Computed values

| crystal | case | theory | remark | result |
|---|---|---|---|---|
| reaction Mo(PhEt)2* → Mo(cyclo[C(CHCH3)CHCHCHCHCH])(PhEt)* + H* on Mo(110) precovered with 4.6 CN per nm² | 1.75 nm² cell, PhEt: ethylbenzene | harmonic transition-state theory on rev-vdW-DF2 | this method missed its lab check on clean surfaces' barriers | log10 of the forward rate coefficient in s⁻¹ at 200 °C 8.6; log10 of the forward rate coefficient in s⁻¹ at 300 °C 9.3; log10 of the forward rate coefficient in s⁻¹ at 400 °C 9.9; log10 of the reverse rate constant in s⁻¹ at 300 °C, per site at unit coverages 4.7 |
| F/Al(100) with 0.8 F atoms nm⁻² adsorbed on the originally clean surface | reaction HF(g) → F(surface) + 1/2 H2(g), 1.27 nm² supercell | RPBE//r²SCAN+rVV10 | r2SCAN+rVV10 missed its lab check | avg. reaction energy, zero to current coverage -1.15 eV |
| isolated system of one neutral lanthanum atom and one neutral tantalum atom | lowest electronic state found, relative to the separated-atom limit | scalar-relativistic MP2 | not checked against measurements; lacks spin-orbit coupling, which matters here; far from CCSD(T), as second order isn't enough | V(r = 1.6 Å) 17.74 eV; V(r = 1.8 Å) 3.852 eV |
| (10-12) twinning boundary in the WC-type phase of TaN | - | r²SCAN + Landauer transport | this method missed its lab check on pure metals' clean boundaries; sensitive to the cell, as the crystal has few channels | area-specific resistance 148 fΩ m²; average probability of electron reflection 79.7 %; Landauer conductance per unit cross-sectional area 0.005385 ×10¹⁵ S/m² |
| α-cristobalite SiO2(101) with 4.9 single silanols per nm² | etch step (*O)SiF3 + CH3F(g) → *OCH3 + SiF4(g) (CH3F breaking the last Si-O back bond; once the site has reacted with 2 HF), 1.63 nm² cell | HSE06-D3(BJ)//r²SCAN+rVV10 | r2SCAN+rVV10 missed its lab check on barriers; a higher saddle may lie on the way; the saddle covers only a later part of the step | barrier height ΔE‡ above the adsorbed pre-reaction complex 2.82 eV; energy of the transition state with respect to the infinitely separated reactants 2.49 eV |
| gaseous PtCl | name: platinum monochloride | r²SCAN-D4//ωB97X-D3(BJ) | not checked against measurements; includes a large, rough spin-orbit shift | first adiabatic ionization energy 9.35 eV; electron affinity (vertical) 2.38 eV; adiabatic EA 2.38 eV; vertical detachment energy of the anion 2.39 eV |
| gas-phase reaction MoOF4 + SiH3NHSiH3 → MoO(N(SiH3)2)F3 + HF | second reactant: a molecular model of an imide bridge; surface modeled: silicon nitride | CCSD(T)//ωB97X-D3(BJ) | not checked against measurements | enthalpy change from reactants to products at 298 K 15.1 kJ mol⁻¹ |
| InGaZnO4 in the amorphous state | O atom (bonded to 1 Ga and 3 Zn; 2.87 Å from the defect) at an O vacancy holding two H (charge +2; as one H on metal and a hydroxyl; the missing O was bonded to 3 In and 1 Zn; nearest metals Zn at 1.7 Å, In at 2.2 Å, In at 2.3 Å, In at 2.5 Å and Zn at 3.0 Å) | DFT (r2SCAN) | not checked against measurements; a learned potential made the glass; without the cell's charged background, about 0.2 eV higher per unit of positive charge; with the core hole its sign may differ | initial-state O 1s binding energy relative to the average for oxygen in the defect-free film 0.81 eV; O 1s BE shift (initial state only, same atom, defective minus pristine) 0.03 eV |